| formula | symmetry | method | shear modulus (Hill average) [GPa] | Young's modulus (Hill average) [GPa] | elastic constant C11 [GPa] | elastic constant C12 [GPa] | elastic constant C13 [GPa] | elastic constant C33 [GPa] |
|---|---|---|---|---|---|---|---|---|
| intermetallic Nb$_8$V | I4/mmm, no. 139 | SevenNet-0 (machine-learned potential) | 12.59 | 36.90 | 208.1 | 155.2 | 158.6 | 217.4 |
| CdHg4Se2Te3 | I-4m2 | Stillinger-Weber (force field) | 16.90 | 45.15 | 70.40 | 29.67 | 37.26 | 62.28 |